HSE06 run on orthorhombic SrPbO3 (Pnma), (100) surface, ending in 2 O over SrO, from the bulk band edges finished: electron affinity = 5.77 eV
r2SCAN run on La2GaN3 (C2/c), (001) surface, ending in N over La finished: outer atoms move out from slab middle (N) = -0.21 Å
r2SCAN run on Zr₂FePdBi₂(0 0 1) surface (I4̄2d), outermost layer Zr₂Bi₂, subsurface FePd finished: work function = 3.36 eV
HSE06 run on LaLu0.625Sc0.375O3 (Pnma), random alloy finished: calculated band gap with spin-orbit coupling = 5.78 eV, calculated gap bowing = 0.71 eV, bowing with spin-orbit coupling = 1.08 eV
r2SCAN with HSE06 band edges run on Y₂ZnO₄ (C2/m), interstitial oxygen (Oᵢ), in the growth that favours it most finished: formation energy with Fermi level at valence band top (charge +2) = 1.13 eV, formation energy with Fermi level at valence band top (charge +1) = 2.24 eV, formation energy with Fermi level at valence band top (charge 0) = 2.09 eV, formation energy with Fermi level at valence band top (charge -1) = 2.86 eV, formation energy with Fermi level at valence band top (charge -2) = 4.38 eV
HSE06 run on rutile SnO₂, calcium at the tin position (Ca_{Sn}) finished: net spin moment (charge 0) = 2 μB, net spin moment (charge -1) = 1 μB, net spin moment (charge -2) = 0 μB
HSE06 run on ZrP₂S₇(1 1 1) surface (Fddd), outermost layer 2 S, subsurface S, P and 2 S, from the bulk band edges finished: ionization energy = 6.76 eV
HSE06 run on Y₄N₂S₃ (Pnnm), yttrium vacancy (V_{Y}), site 4g at 0.28 0.16 0 finished: transition level above valence band (+1/-1) = 1.46 eV, transition level below conduction band (+1/-1) = 0.66 eV, transition level above valence band (-1/-3) = 1.78 eV, transition level below conduction band (-1/-3) = 0.34 eV
r2SCAN run on Y₅MgCu₄(0 0 1) surface (P4/mmm), outermost layer Y, subsurface Cu and, on the other side, outermost layer Mg, subsurface Y finished: mean surface energy = 0.93 J/m², mean tensile surface stress averaged over directions = 1.0 N/m
HSE06 run on 3R beta-CuSCN (R3m), Si on N's site finished: transition level above valence band (+1/0) = 0.54 eV, transition level below conduction band (+1/0) = 2.88 eV, transition level above valence band (0/-1) = 1.53 eV, transition level below conduction band (0/-1) = 1.89 eV
r2SCAN run on Cu2MnSiS4 (Pmn21), (120) surface, ending in CuS over MnS and S, from the bulk band edges finished: electron affinity = 3.52 eV
HSE06 run on smithsonite (ZnCO₃) (R3̄c), hydrogen interstitial defect (Hᵢ) finished: transition level above valence band (+1/-1) = 3.30 eV, transition level below conduction band (+1/-1) = 2.52 eV